clean aluminum (111) surface, reaction AlMe2* → AlMe* + Me* (further dissociation; following AlMe3 → AlMe2* + Me*; the grafted Al is bonded to two Al of the surface), 1.10 nm² supercell by r2SCAN+rVV10 -> ZPE correction to E_a 0.01 eV, difference in zero-point energy between products and reactants (products minus reactants) 0.01 eV
β-Si3N4(0001) at a coverage of 6.0 F nm⁻² plus 6.0 NH nm⁻², ligand transfer F* + Ga(NMe2)3 → NMe2* + GaF(NMe2)2, which hands NMe2 to a top Si atom (originally bonded to 3 N and 1 F), 1.50 nm² supercell by r2SCAN+rVV10 -> ZPE correction to the activation energy from the adsorbed state 0.06 eV, zero-point energy correction to the transition-state energy, relative to the separated reactants 0.06 eV, ZPE correction to the adsorption energy before reaction 0 eV, zero-point contribution to the reaction energy with reactants and products both at infinite separation 0.03 eV
amorphous SiO2 with 4.1 OH/nm², reaction O-H* + O-V(NMe2)3* → (O)2V(NMe2)2* + HNMe2 (later ligand exchange; following O-H* + V(NMe2)4 → O-V(NMe2)3* + HNMe2; the grafted V is bonded to one O of the surface), 1.45 nm² supercell by r2SCAN+rVV10 (remark: one patch of a glass that a learned potential made) -> ZPE correction to E_a -0.09 eV, zero-point vibrational energy (ZPVE) correction to the reaction energy for forming the separated products -0.01 eV
bare Ta(110), reaction AlMe3 → AlMe2* + Me* (dissociative adsorption), 1.23 nm² cell by r2SCAN+rVV10 -> ZPE correction to the activation barrier, relative to the adsorbed state -0.04 eV, zero-point energy correction to the transition-state energy relative to the separated reactants -0.04 eV, ZPE correction to the adsorption energy of the unreacted adsorbed state 0.00 eV, difference in zero-point energy between the product and the separated reactants (product minus reactants) -0.01 eV
hydroxyl-covered (0001) face of hexagonal La2O3 with an areal density of 10.0 OH nm⁻², reaction O-H* + O-Ta(NtBu)(NEt2)2* → (O)2Ta(NtBu)(NEt2)* + HNEt2 (later ligand exchange; following O-H* + Ta(NtBu)(NEt2)3 → O-Ta(NtBu)(NEt2)2* + HNEt2; the grafted Ta is bonded to one O and one OH of the surface), 1.20 nm² supercell by r2SCAN+rVV10 (remark: other bonds change too) -> ZPE correction to E_a -0.07 eV
bare α-Al2O3(0001), reaction SiH2Cl2 → SiH2Cl* + Cl* (dissociative adsorption), 1.37 nm² cell by r2SCAN+rVV10 -> ZPE correction to the activation energy relative to the adsorbed state 0.00 eV, zero-point energy correction to the transition-state energy relative to the separated reactants 0.02 eV, ZPE correction to the pre-reaction adsorption energy 0.03 eV, ZPE(product) − ZPE(separated reactants) 0.04 eV
AlSb (110) surface, otherwise clean, reaction AsH2C(CH3)3(g) + CH3* → AsHC(CH3)3* + CH4(g) (exchange with a surface group; the molecule's H atom bonds to the surface group's C atom, and the rest of the molecule stays on the surface) at a surface Al atom, with an H-terminated Sb neighbour, 1.61 nm² supercell by r2SCAN+rVV10 -> ZPE correction to the activation barrier, relative to the adsorbed state -0.07 eV, zero-point energy correction to the transition-state energy relative to the separated reactants -0.05 eV, ZPE correction to the adsorption energy of the unreacted adsorbed state 0.02 eV, ΔE_ZPE of the overall reaction, from separated reactants to separated products 0.04 eV
(110) surface of GaP, otherwise clean, reaction CH3* → CH2* + H* (decomposition of an adsorbed fragment; the group's H moves to a surface P atom that is three or more bonds from its site, and its C atom bonds to a surface Ga atom that is two bonds from its site) at two bonded surface atoms (Ga-CH3 and P-H), cell area 1.25 nm² by r2SCAN+rVV10 -> zero-point vibrational energy correction to the activation barrier -0.17 eV, zero-point correction to the reaction energy -0.08 eV
bare (111)B face of InAs reconstructed with 2×2 periodicity, reaction AsH3(g) → AsH2* + H* (dissociative adsorption) at two atoms of one trimer (bare As and bare As), 1.92 nm² supercell by r2SCAN+rVV10 -> ZPE correction to the activation barrier, relative to the adsorbed state -0.07 eV, zero-point energy correction to the transition-state energy relative to the separated reactants -0.04 eV, ZPE correction to the adsorption energy of the unreacted adsorbed state 0.04 eV
unpassivated clean InN(10-10) surface, reaction Al(CH3)3(g) → Al(CH3)2* + CH3* (dissociative adsorption; Al(CH3)2 goes to the N atom and CH3 to the In atom) at two top atoms that face each other across a trough (bare In and bare N), 1.61 nm² supercell by r2SCAN+rVV10 -> ZPE correction to the activation barrier, relative to the adsorbed state -0.01 eV, zero-point energy correction to the transition-state energy relative to the separated reactants 0.01 eV, ZPE correction to the adsorption energy of the unreacted adsorbed state 0.02 eV, difference in zero-point energy between the product and the separated reactants (product minus reactants) 0.02 eV
Ge(111), with one H on each top Ge atom, etch step (*Ge)GeF3 + HF(g) + NH3(g) → *GeH + GeF4(g) + NH3(g) (HF breaking the last Ge-Ge back bond, with NH3 as the proton's relay; once the site has reacted with 2 HF), 1.25 nm² cell by r2SCAN+rVV10 (remark: the saddle covers only a later part of the step) -> zero-point energy correction to the barrier relative to the adsorbed reactant -0.11 eV, ZPE correction to the transition-state energy relative to the separated reactants 0.04 eV
H-terminated Si0.5Ge0.5(100)-(2×1) surface with one H per dimer atom, etch step Cl2(g) → Cl (on a further Ge) + Cl (on a further Si), with the surface's Si-Ge parted (the first reaction of Cl2 near the Si-Ge dimer bond of (*Ge)2(*GeH)SiH), near the site: one Ge atom starts bonded to H at 1.54, Si at 2.40, Si at 2.41, Si at 2.44 Å, 1.22 nm² cell by r2SCAN+rVV10 (remark: one random arrangement of the alloy) -> ZPE correction to the activation energy from the adsorbed state 0.00 eV, zero-point energy correction to the transition-state energy, relative to the separated reactants 0.01 eV, ZPE correction to the adsorption energy before reaction 0.02 eV, reaction ZPE change, ΔZPE_rxn (product minus separated reactants) 0.03 eV
4H-SiC(0001) with bilayer-height steps and H termination away from the reaction site, reaction SiH3* + H* → SiH2* + H2(g) (elimination from an adsorbed fragment; the group's H leaves with the other site's H) at an atom of a step's edge and a top atom bonded to it (C-SiH3 and Si-H), 2.62 nm² supercell by r2SCAN+rVV10 -> zero point energy correction to the activation barrier from the path's start -0.13 eV, zero-point vibrational energy (ZPVE) correction to the reaction energy for forming the separated products -0.19 eV
clean platinum (111) surface, reaction WF5* → WF4* + F* (further dissociation; following WF6 → WF5* + F*; the grafted W is bonded to one Pt of the surface), 1.07 nm² supercell by r2SCAN+rVV10 (remark: its electronic state is in doubt) -> ZPE correction to E_a 0.00 eV, difference in zero-point energy between products and reactants (products minus reactants) 0.00 eV
(110) face of rutile SnO2 without adsorbates, ligand transfer O* + Hacnac → O-H* + acnac* (acnac = 4-iminopent-2-en-2-olate), which hands acnac to a top Sn atom (originally bonded to 5 O), 1.29 nm² supercell by r2SCAN+rVV10 (remark: sensitive to the slab's thickness) -> ZPE correction to the activation energy from the adsorbed state -0.12 eV, zero-point energy correction to the transition-state energy, relative to the separated reactants -0.08 eV, ZPE correction to the adsorption energy before reaction 0.04 eV, reaction ZPE change, ΔZPE_rxn (product minus separated reactants) 0.02 eV
clean AlAs(110), reaction NH3(g) → NH2* + H* (dissociative adsorption; NH2 goes to the Al atom and H to the As atom) at two bonded surface atoms (bare Al and bare As), 1.36 nm² cell by r2SCAN+rVV10 -> ZPE correction to the activation energy relative to the adsorbed state -0.23 eV, zero-point energy correction to the transition-state energy relative to the separated reactants -0.10 eV, ZPE correction to the pre-reaction adsorption energy 0.13 eV, ZPE(product) − ZPE(separated reactants) -0.07 eV